Computed values

With RPA+ on r²SCAN's orbitals, we obtain for Au migration by the interstitial mechanism in MgO (rock-salt, charge -1) (remark: this method missed its lab check) a ΔEm for three-dimensional migration of 0.94 eV.

With HSE06, we obtain for interstitial K diffusion in θ-aluminum(III) oxide (+1 charge state) (remark: this method missed its lab check) a migration energy along the [0 1 0] direction of 0.77 eV.

Calculations on C migration by the vacancy mechanism in Y2O3 (Ia-3) (bixbyite, on O's site, paired with a vacancy of O, charge -2) with r2SCAN (remark: At the highest saddle the closed shell isn't the lowest electronic state) yield a ΔEm for 3D migration of 2.42 eV and an energy at the top of the highest solute-atom jump of 2.30 eV.

With r2SCAN, we obtain for interstitial K diffusion in zircon-type hafnium(IV) silicate (I41/amd) (+1 charge state) a migration energy along [0 0 1] of 0.05 eV and an upper bound on the 3D migration barrier of 2.17 eV.

With HSE06, we obtain for diffusion of the P_As-V_As complex in zinc-blende aluminium arsenide (F-43m) (-1 charge state) a ΔEm for 3D migration of 2.59 eV and an energy at the top of the highest solute-atom jump of 2.59 eV.

Calculations on interstitial Zr diffusion in orthorhombic yttrium(III) fluoride (Pnma) (+2 charge state, unpaired electrons: 2) with r2SCAN (remark: If the spin changes on the way, to 0 unpaired electrons, the barrier in r2SCAN could be as low as 1.15 eV, or lower if opposite spins part; If the spin changes on the way, to 0 unpaired electrons, the barrier in HSE06 could be as low as 1.09 eV, or lower if opposite spins part) yield a migration energy along [0 1 0] of 1.36 eV and an upper bound on the 3D migration barrier of 1.80 eV.

Calculations on Zr migration by the vacancy mechanism in HfO2 (monoclinic, on Hf's site, paired with a vacancy of Hf, charge -4) with RPA+ on r²SCAN's orbitals (remark: this method missed its lab check) yield a migration energy along the [0 0 1] direction of 3.21 eV.

Calculations on interstitial Ni diffusion in CuAu-type NiPt (path: the easiest) with r²SCAN on a learned potential's paths yield a migration barrier Em of 0.11 eV.